Calculated properties

According to HSE, AsTeSe2 (P1) has a calculated band gap of 2.71 eV.
At the r²SCAN level, MnVS3 (R-3) shows a formation energy per atom of -1.04 eV per atom.
At the an optimally tuned hybrid (PBE-based) level, KCu2TaS4 (Ama2) shows a tuned amount of Fock exchange in the short range of 29.2 % and a quadratic spread of the Wannier function used to tune the functional of 2.19 Å².
According to r²SCAN, Al2LaSi2 (P-3m1) has a bulk modulus of 77 GPa.
According to r²SCAN, vanadium dioxide(M1) (P2_1/c) (no spin) has a density of 4.74 g/cc and a cohesive energy (E_coh) of 6.02 eV per atom. In the lab, VO2 (P21/c) shows a density of 4.65 g/cm³ (specific gravity) and a cohesive energy of 5.96 eV per atom (heats of formation).
According to DD-RSH-CAM, Ca3Al2O6 (I4/mmm) has a calculated DD-RSH-CAM direct–fundamental gap difference Eg,dir − Eg of 0.31 eV.
At the r²SCAN level, GaGeO3(11-1) surface (C2/c) shows an E_surf of 0.20 J m⁻².
According to HSE, MoNa3N3 (Cc) has a maximum directional lattice thermal conductivity κ_lat at T = 300 K (BTE with HSE06 force constants) of 1.94 W/m-K.
According to DD-r²SCANH with spin-orbit coupling, Zn2TeSe (P-4m2) has a bandgap difference (lowest direct − fundamental, DD-r2SCANH) of 0.00 eV.
According to r²SCAN+rVV10, Dy2O2IBr (P4mm) has an atomic volume of 21.8 Å^3/atom.
According to r²SCAN with independent particles and HSE06's gap, where absorption reaches 1 per μm, Y2Sr3Ge3O12 (Ia-3d) has a photon energy at which the absorption coefficient reaches 1 μm⁻¹ of 5.27 eV.
According to optB86b-vdW, yttrium monocarbide (C2/m) has an atomic volume of 17.8 Å^3/atom.
At the r²SCAN level, Al2GeSe (I-42d) shows an atomic volume of 23.7 Å^3/atom.
At the r²SCAN level, CrB-type CoY (Cmcm) shows an atomic volume of 20.9 Å^3/atom.
According to r²SCAN, Zn3Al2S6 (R3) has a blueshift of the highest-frequency Raman-active mode under 1% linear compression of 8.04 cm^-1.
According to r²SCAN, ScBiS3 (R3c) has a bulk modulus of 63 GPa.
According to GGA-PBEsol, IrY6S5 (C2/m) has a bulk resistivity at room temperature of 78.7 uOhm cm.
At the r²SCAN+rVV10 level, Ga3YSrO7(111) surface (Cmm2) shows an E_surf of 1.36 J m⁻².
According to r²SCAN, AgSr (Pnma) has a magnetic moment of 0.00 μB/atom.
At the r²SCAN+rVV10 level, Sc5Te4 (I4/m) shows a formation energy per atom of -1.15 eV per atom.
According to r²SCAN, from the Fermi surface, GaCuSr2 (Amm2) has a mean free-carrier plasma frequency ωpl of 3.49 eV.
According to HSE, LaPdSbO6 (P312) has a calculated lowest direct bandgap of 3.56 eV.
According to r²SCAN, for the best-conducting or the mean polarisation, GaNi2Dy6 (Immm) (remark: above a zero of ε1 at 0.75 eV that is too damped to count) has an energy ħω_pl of the lowest plasma resonance (highest-conductivity or mean polarisation) of 13.30 eV.
At the Boltzmann equation in r²SCAN, with Y's mass set to 157.2 level, Y3Gd5O12 (I2_12_12_1) (temperature: 300, mass of: Y, mass: 157.2) shows a mean phonon Γ/ω at 300 K (r2SCAN BTE, atomic mass of one species altered) of 1.42 %, a coherence fraction κC/(κP + κC) at 300 K from r2SCAN BTE calculations with one element's mass modified of 6.86 %, a r2SCAN BTE 4ph share of heat-carrying phonon scattering at T = 300 K with mass substitution on one element of 2.4 % and a κ-weighted median phonon MFP at 300 K with mass substitution on one element (Boltzmann transport, r2SCAN meta-GGA) of 135.7 nm.